SnSc4N3 (P3m1) was studied in GGA-PBEsol, where its phonon-limited resistivity at 300 K equals 15.5 μΩ cm. Li7B2 (P-6m2) was studied in r²SCAN, where its phonon-limited resistivity at 300 K along the best direction in r2SCAN equals 9.60 μΩ cm, its ratio of the highest to the lowest resistivity by direction in r2SCAN equals 4.31, its phonon-limited resistivity at 77 K by Ziman's formula in r2SCAN equals 1.39 μΩ cm, its rise of the phonon-limited resistivity with temperature at 300 K equals 0.42 % per K, its Drude lifetime of the electrons at 300 K in r2SCAN equals 12.3 fs and its plasma energy in r2SCAN equals 5.54 eV.